Computed values

DFT (PBEsol) predicts that Ga$_{2}$InNAs$_{2}$ (Imm2, No. 44) has a formation energy of -0.09 eV per atom.
DFT-LDA predicts that a (10-10) slab of In$_{3}$AgPt$_{2}$Y$_{3}$ (P-62m, No. 189) (t$_{film}$ = 20.0 Å) (remark: doubtful) has a density of states within about 0.2 eV of the Fermi energy of 0.596 states/eV per atom.
DFT (PBEsol) predicts that a (10-10) slab of In$_{3}$Au$_{2}$PtY$_{3}$ (P-62m, No. 189) (t$_{film}$ = 13.3 Å) has a surface energy of 1.48 J m-2.
DFT (r2SCAN) predicts that Al$_{3}$NiRhIr (P3m1, No. 156) has a density of states within about 0.4 eV of the Fermi energy of 0.479 states/eV per atom.
r2SCAN+rVV10 gives IrIBr$_{2}$ (C2, No. 5) (remark: doubtful) a m$_{e}$* of 0.93 m_e.
PBEsol+DMFT gives Cr8Co (I4/mmm) a largest persistent d-electron local moment in the paramagnet of 0.862 μ_B, a maximum equal-time d-shell moment of 1.990 μ_B and a quasiparticle mass renormalisation of 1.713.
PET-MAD-S 1.6 (machine-learned potential) predicts that GaAu$_{2}$Y$_{3}$ (P4/mmm, No. 123) has a volume of 23.1 Å³ per atom.
hybrid DFT (HSE06) gives neutral antisite tellurium on the silver sublattice (Te$_\text{Ag}$) in SnHgAg$_{2}$Te$_{4}$ (I-42m, No. 121) (32-atom cell, μ$_{i}$ = μ$_{i}$(pure element)) (remark: doubtful: it includes the strain energy of another functional's geometry) a formation energy of 1.97 eV.
rMS-RPBEl gives Y$_{6}$As$_{5}$S (C2/m, No. 12) a density of states within about 0.4 eV of the Fermi energy of 0.169 states/eV per atom.
SCAN predicts that SnSi$_{4}$C$_{5}$ (Cm, No. 8) has a calculated widest DOS gap near the Fermi level E$_{F}$ of 1.333 eV and a calculated energy separation between the highest filled and lowest empty states of 1.333 eV.
DFT (r2SCAN) gives a neutral Ni vacancy (site 1 of 4) in ZrNi8Zn3 (P3m1) (36-atom cell, from the pure elements) a formation energy of 1.33 eV.
PET-MAD-S 1.6 (machine-learned potential) predicts that neutral antisite aluminum on the platinum sublattice (Al$_\text{Pt}$) (site 2 of 3) in Al$_{3}$Pt$_{4}$Y$_{2}$Ge (P-4m2, No. 115) (30-atom cell, μ$_{i}$ = μ$_{i}$(pure element)) has a formation energy of 1.39 eV.
DFT (r2SCAN) predicts that a (10-10) slab of NiCo$_{3}$ (P6$_{3}$/mmc, No. 194) (t$_{film}$ = 8.5 Å) has a WF of 4.80 eV.
rVV10 predicts that an atomically thin sheet of vanadium trifluoride oxide (P2$_{1}$/c, No. 14) (1 monolayer) has an ionization potential of 9.88 eV.
DFT (r2SCAN) gives a neutral vacancy on the platinum sublattice (V$_\text{Pt}$) (next to 8 Al, 1 Ni, 4 Pt and 1 Ru) in Al$_{5}$Ni$_{2}$Pt$_{2}$Ru (P4mm, No. 99) (simulation box of 40 atoms) a mean outward displacement of first-shell atoms from the defect site of -0.034 angstrom and a largest displacement of a host atom of 0.079 angstrom.
HSE03 predicts that V$_{4}$SO$_{7}$ (Imm2, No. 44) (near configuration) has a density of states within about 0.4 eV of the Fermi energy of 0.127 states/eV per atom, a spin polarization ratio near the Fermi energy of 96.71 %, a net magnetic moment of the simulation cell (spin only) of 6 μ_B and a highest spin moment of any atom of 1.492 μ_B.
DFT (r2SCAN) gives Zn substituting for In (site 4 of 4) in In6P5As (Pmm2) (1 in 12) a lattice constant a of 4.166 angstrom, a cell parameter along the b axis of 12.56 angstrom, a c-axis lattice parameter of 5.879 angstrom, an average distance from the impurity site to the 4 nearest atoms of 2.425 angstrom and a relative change in volume per atom of -2.130 %.
DFT (r2SCAN) predicts that the (001) surface of YAl (Cmcm) (11.0 Å film) has a WF of 3.48 eV.
DFT (r2SCAN) gives Li1 Mg1 Pd6 Sr6 (C2/m) an isotropic aggregate V$_{S}$ of 1.923 km s⁻¹ and a Debye temperature from elastic constants of 216.5 K.
PBEsol+U predicts that the (001) surface of TiMnO4 (P2/c) (9.7 Å film) (remark: not the ground state) has a magnetic moment per atom of 0.50 μB per atom.
hybrid DFT (HSE06) predicts that Si substituting for Ge in BaIrGe (P4/nmm) (1 in 16) has a density of states within about 0.4 eV of the Fermi energy of 0.473 states/eV per atom.
N12-SX predicts that a (010) slab of CdMg$_{2}$Se$_{3}$ (Cc, No. 9) (t$_{film}$ = 6.3 Å) has a calculated lowest direct bandgap of 3.289 eV.
PET-MAD-S 1.6 (machine-learned potential) predicts that a (100) slab of MoTaSi (Pnma, No. 62) (t$_{film}$ = 10.2 Å) has a surface energy of 3.30 J m-2.
DD-RSH-CAM predicts that a neutral vacancy on the oxygen sublattice (v$_\text{O}$) (next to 1 V) in WV$_{2}$HfO$_{10}$ (P4, No. 75) (simulation box of 28 atoms) has a calculated energy separation between the highest filled and lowest empty states of 3.938 eV, a net magnetic moment of the simulation cell (spin only) of 2 μ_B and a highest spin moment of any atom of 0.791 μ_B.